Simulation summary

SiO2(101) (α-cristobalite, 4.9 single silanols/nm²), reaction O-Mg(C5H5)* + H2O2 → O-Mg(OOH)* + CpH (co-reactant's ligand exchange; following O-H* + MgCp2 → O-Mg(C5H5)* + CpH; the grafted Mg is bonded to one O and one OH of the surface), 1.63 nm² cell / HSE06-D3(BJ)//r2SCAN+rVV10 / calculated gap of the thin slab with its surface states (before the step): 4.79 eV / highest occupied level of the slab (before the step, relative to vacuum): -6.38 eV / lowest unoccupied level of the slab (before the step, relative to vacuum): -1.58 eV / calculated gap of the thin slab with its surface states (at the transition state): 5.22 eV / calculated gap of the thin slab with its surface states (after the step, with any gaseous product gone): 6.02 eV / highest occupied level of the slab (after the step, with any gaseous product gone, relative to vacuum): -7.68 eV
clean AlN(11-20) surface, neutral Be atom on Al's site, 1.07 nm² cell / HSE06-D3(BJ)//r2SCAN+rVV10 (remark: includes a rearrangement of the surface; its k-points omit Γ, so the gap may be too wide) / calculated gap of the thin slab with its surface states (with Be in the top atomic layer): 1.51 eV / highest occupied level of the slab (with Be in the top atomic layer, relative to vacuum): -6.16 eV / lowest unoccupied level of the slab (with Be in the top atomic layer, relative to vacuum): -4.65 eV / calculated gap of the thin slab with its surface states (with Be in the second atomic layer): 1.58 eV / highest occupied level of the slab (with Be in the second atomic layer, relative to vacuum): -6.26 eV / lowest unoccupied level of the slab (with Be in the second atomic layer, relative to vacuum): -4.68 eV
hydroxylated monoclinic HfO2(-111), with 2.3 terminal OH and 2.3 bridging OH per nm², reaction O-H* + NbF5 → O-NbF4* + HF (first ligand exchange), 1.31 nm² cell / HSE06-D3(BJ)//r2SCAN+rVV10 / calculated gap of the thin slab with its surface states (before the step): 5.93 eV / highest occupied level of the slab (before the step, relative to vacuum): -7.76 eV / lowest unoccupied level of the slab (before the step, relative to vacuum): -1.83 eV / calculated gap of the thin slab with its surface states (at the transition state): 4.83 eV / calculated gap of the thin slab with its surface states (after the step, with any gaseous product gone): 5.00 eV / highest occupied level of the slab (after the step, with any gaseous product gone, relative to vacuum): -8.34 eV
hydroxylated α-Al2O3(1-102) (4.1 nm⁻² terminal OH, 4.1 nm⁻² bridging OH), etch step HF(g) → F (on 1 Al) + H (on 1 O) (HF splitting its H-F bond, starting over Al and O), 1.22 nm² cell / r2SCAN+rVV10 / calculated gap of the thin slab with its surface states (before the step): 5.19 eV / calculated gap of the thin slab with its surface states (with the products adsorbed): 5.09 eV
clean AlN(11-20) surface, neutral Ca atom on Al's site, 1.07 nm² cell / HSE06-D3(BJ)//r2SCAN+rVV10 (remark: includes a rearrangement of the surface; its electronic state is in doubt; its k-points omit Γ, so the gap may be too wide) / calculated gap of the thin slab with its surface states (with Ca in the third atomic layer): 0.99 eV / highest occupied level of the slab (with Ca in the third atomic layer, relative to vacuum): -6.30 eV / lowest unoccupied level of the slab (with Ca in the third atomic layer, relative to vacuum): -5.31 eV / calculated gap of the thin slab with its surface states (with Ca in the fifth atomic layer): 0.48 eV / highest occupied level of the slab (with Ca in the fifth atomic layer, relative to vacuum): -6.18 eV / lowest unoccupied level of the slab (with Ca in the fifth atomic layer, relative to vacuum): -5.70 eV
AlN(10-10) surface with one NH2 bonded to each topmost Al atom and one H to each topmost N atom, reaction N-H* + N-Al(NH2)2* → (N)2Al(NH2)* + NH3 (condensation; following N-H* + AlMe3 → N-AlMe2* + CH4 and then N-AlMe2* + NH3 → N-AlMe(NH2)* + CH4 and then N-AlMe(NH2)* + NH3 → N-Al(NH2)2* + CH4; the grafted Al is bonded to one N and one NH2 of the surface), 0.93 nm² cell / HSE06-D3(BJ)//r2SCAN+rVV10 / calculated gap of the thin slab with its surface states (before the step): 4.83 eV / highest occupied level of the slab (before the step, relative to vacuum): -5.73 eV / lowest unoccupied level of the slab (before the step, relative to vacuum): -0.90 eV / calculated gap of the thin slab with its surface states (at the transition state): 4.64 eV
clean GaN(10-10) surface, etch step CCl4(g) → CCl3 (on 2 Ga) + Cl (on 1 Ga), where the CCl3 is held only through its Cl, with no bond from its C to the surface (CCl4 breaking its C-Cl bond), 0.99 nm² cell / r2SCAN+rVV10 / calculated gap of the thin slab with its surface states (before the step): 1.91 eV
β-Si3N4(0001) with 6.0 NH2 and 6.0 NH per nm², etch step (*N)HfF3 + HF(g) + H2O(g) → *NH + HfF4(g) + H2O(g) (HF breaking the last Hf-N back bond, with H2O as the proton's relay; once the site has reacted with 2 HF; Hf in place of the reacting Si atom; the site also has a dative bond to *NH2), 1.50 nm² cell / HSE06-D3(BJ)//r2SCAN+rVV10 / calculated gap of the thin slab with its surface states (before the step): 4.71 eV / highest occupied level of the slab (before the step, relative to vacuum): -5.71 eV / lowest unoccupied level of the slab (before the step, relative to vacuum): -1.01 eV / calculated gap of the thin slab with its surface states (after the step, with any gaseous product gone): 4.17 eV / highest occupied level of the slab (after the step, with any gaseous product gone, relative to vacuum): -4.90 eV / lowest unoccupied level of the slab (after the step, with any gaseous product gone, relative to vacuum): -0.73 eV
adsorbate-free AlAs(001)-c(4×4)β, reaction PH3(g) → PH2* + H* (dissociative adsorption) at the two atoms of one dimer (bare As and bare As), the dimer is the middle one of its block, 1.28 nm² cell / HSE06-D3(BJ)//r2SCAN+rVV10 (remark: its k-points omit Γ, so the gap may be too wide) / calculated gap of the thin slab with its surface states (before the step): 1.63 eV / highest occupied level of the slab (before the step, relative to vacuum): -5.55 eV / lowest unoccupied level of the slab (before the step, relative to vacuum): -3.92 eV / calculated gap of the thin slab with its surface states (at the transition state): 1.40 eV
bixbyite-phase In2O3(111) after hydroxylation, with 3.4 μ-OH per nm², etch step HBr(g) → Br (held as an anion, near the surface but with no covalent bond to it) + H (on 1 O) (HBr splitting its H-Br bond, starting over In and O), 1.78 nm² cell / HSE06-D3(BJ)//r2SCAN+rVV10 / calculated gap of the thin slab with its surface states (before the step): 2.70 eV / highest occupied level of the slab (before the step, relative to vacuum): -6.47 eV / lowest unoccupied level of the slab (before the step, relative to vacuum): -3.77 eV / calculated gap of the thin slab with its surface states (with the products adsorbed): 2.38 eV
bare wurtzite ZnO(10-10), etch step *OH + *OH → *O + H2O(g) (H2O forming from OH and a neighbouring OH; once the site has reacted with 2 HF), 1.34 nm² cell / HSE06-D3(BJ)//r2SCAN+rVV10 / calculated gap of the thin slab with its surface states (at the transition state): 2.52 eV / calculated gap of the thin slab with its surface states (after the step, with any gaseous product gone): 2.51 eV / highest occupied level of the slab (after the step, with any gaseous product gone, relative to vacuum): -6.77 eV / lowest unoccupied level of the slab (after the step, with any gaseous product gone, relative to vacuum): -4.26 eV
dimerized Ge(100)-(2×1) with one terminal Ge-H bond per dimer atom, etch step Br2(g) → Br (on a further H) + Br (on the site's own Ge and its neighbour Ge), with the surface's Ge-Ge (the named bond) and Ge-H parted, which frees HBr (the first reaction of Br2 near the Ge-Ge dimer bond of (*Ge)2(*GeH)GeBr), 1.28 nm² cell / HSE06-D3(BJ)//r2SCAN+rVV10 (remark: its k-points omit Γ, so the gap may be too wide) / calculated gap of the thin slab with its surface states (before the step): 1.75 eV / highest occupied level of the slab (before the step, relative to vacuum): -5.41 eV / lowest unoccupied level of the slab (before the step, relative to vacuum): -3.66 eV / calculated gap of the thin slab with its surface states (at the transition state): 1.25 eV / calculated gap of the thin slab with its surface states (with the products adsorbed): 1.79 eV
AlN (0001) surface, H-covered, neutral As atom on N's site, H on three top atoms in four, 1.00 nm² cell / HSE06-D3(BJ)//r2SCAN+rVV10 (remark: includes a rearrangement of the surface; its k-points omit Γ, so the gap may be too wide) / calculated gap of the thin slab with its surface states (with As in the sixth atomic layer): 4.73 eV / highest occupied level of the slab (with As in the sixth atomic layer, relative to vacuum): -8.64 eV / lowest unoccupied level of the slab (with As in the sixth atomic layer, relative to vacuum): -3.91 eV
clean InP(110) surface, reaction Te(C2H5)2(g) → TeC2H5* + C2H5* (dissociative adsorption; TeC2H5 goes to the In atom and C2H5 to the P atom) at two bonded surface atoms (bare In and bare P), 1.47 nm² cell / HSE06-D3(BJ)//r2SCAN+rVV10 (remark: its k-points omit Γ, so the gap may be too wide) / calculated gap of the thin slab with its surface states (before the step): 2.37 eV / highest occupied level of the slab (before the step, relative to vacuum): -5.83 eV / lowest unoccupied level of the slab (before the step, relative to vacuum): -3.46 eV / calculated gap of the thin slab with its surface states (at the transition state): 1.99 eV / calculated gap of the thin slab with its surface states (with the products adsorbed): 2.06 eV
Si0.5Ge0.5(100)-2×1 with one Cl saturating the dangling bond of each dimer atom, etch step (*Si)GeCl3 + Cl2(g) → *SiCl + GeCl4(g) (Cl2 breaking the last Ge-Si back bond; once the site has reacted with 2 Cl2), at the Ge that starts bonded to Cl at 2.18, Cl at 2.18, Cl at 2.19, Cl at 2.77 and Si at 2.53 Å, whose 2.53 Å bond breaks, 1.22 nm² cell / HSE06-D3(BJ)//r2SCAN+rVV10 (remark: includes the strain of a crowded layer; its k-points omit Γ, so the gap may be too wide; one random arrangement of the alloy) / calculated gap of the thin slab with its surface states (before the step): 1.97 eV / highest occupied level of the slab (before the step, relative to vacuum): -6.83 eV / lowest unoccupied level of the slab (before the step, relative to vacuum): -4.86 eV
Si(100)-(2×1), with one H on each dimer atom, reaction Si-H* + Al(acac)3 → Si-Al(acac)2* + Hacac (ligand exchange on a hydrogen-ended surface), 1.18 nm² cell / HSE06-D3(BJ)//r2SCAN+rVV10 (remark: its k-points omit Γ, so the gap may be too wide) / calculated gap of the thin slab with its surface states (before the step): 2.12 eV / highest occupied level of the slab (before the step, relative to vacuum): -5.50 eV / lowest unoccupied level of the slab (before the step, relative to vacuum): -3.38 eV / calculated gap of the thin slab with its surface states (after the step, with any gaseous product gone): 2.12 eV / highest occupied level of the slab (after the step, with any gaseous product gone, relative to vacuum): -4.21 eV / lowest unoccupied level of the slab (after the step, with any gaseous product gone, relative to vacuum): -2.09 eV
non-crystalline InGaZnO4 bearing 6.9 surface OH groups per nm², reaction O-ZnMe* + H2O → O-Zn(OH)* + CH4 (co-reactant's ligand exchange; following O-H* + ZnMe2 → O-ZnMe* + CH4; the grafted Zn is bonded to two O of the surface), 1.16 nm² cell / HSE06-D3(BJ)//r2SCAN+rVV10 (remark: one patch of a glass that a learned potential made) / calculated gap of the thin slab with its surface states (before the step): 2.97 eV / highest occupied level of the slab (before the step, relative to vacuum): -6.87 eV / lowest unoccupied level of the slab (before the step, relative to vacuum): -3.91 eV / calculated gap of the thin slab with its surface states (at the transition state): 2.99 eV / calculated gap of the thin slab with its surface states (after the step, with any gaseous product gone): 2.96 eV / highest occupied level of the slab (after the step, with any gaseous product gone, relative to vacuum): -6.04 eV
clean InAs(110) surface, etch step CH2F2(g) → CH2F (on 1 As) + F (on 1 In) (CH2F2 breaking its C-F bond), 1.57 nm² cell / HSE06-D3(BJ)//r2SCAN+rVV10 (remark: its k-points omit Γ, so the gap may be too wide) / calculated gap of the thin slab with its surface states (before the step): 1.99 eV / highest occupied level of the slab (before the step, relative to vacuum): -5.54 eV / lowest unoccupied level of the slab (before the step, relative to vacuum): -3.55 eV / calculated gap of the thin slab with its surface states (at the transition state): 2.01 eV / calculated gap of the thin slab with its surface states (with the products adsorbed): 2.01 eV
bare zinc-blende ZnS(110), etch step HCl(g) → Cl (on 1 Zn) + H (on 1 S), with the surface's Zn-S parted (HCl splitting its H-Cl bond, starting over Zn and S), 1.22 nm² cell / HSE06-D3(BJ)//r2SCAN+rVV10 (remark: its k-points omit Γ, so the gap may be too wide) / calculated gap of the thin slab with its surface states (before the step): 4.30 eV / highest occupied level of the slab (before the step, relative to vacuum): -6.94 eV / lowest unoccupied level of the slab (before the step, relative to vacuum): -2.64 eV / calculated gap of the thin slab with its surface states (at the transition state): 4.31 eV / calculated gap of the thin slab with its surface states (with the products adsorbed): 4.28 eV
fully H-terminated diamond(111) (1 ML, one H per top-layer C), etch step (*C)3CH + HCl(g) → (*C)3CCl + H2(g) (HCl replacing H), 0.88 nm² cell / HSE06-D3(BJ)//r2SCAN+rVV10 (remark: its k-points omit Γ, so the gap may be too wide; the saddle may be that of another motion) / calculated gap of the thin slab with its surface states (at the transition state): 1.35 eV
bare monoclinic ZrO2(-111), reaction TiCl4 → TiCl3* + Cl* (dissociative adsorption), 1.33 nm² cell / HSE06-D3(BJ)//r2SCAN+rVV10 / calculated gap of the thin slab with its surface states (before the step): 5.25 eV / highest occupied level of the slab (before the step, relative to vacuum): -7.57 eV / lowest unoccupied level of the slab (before the step, relative to vacuum): -2.32 eV / calculated gap of the thin slab with its surface states (at the transition state): 3.61 eV / calculated gap of the thin slab with its surface states (with the products adsorbed): 3.85 eV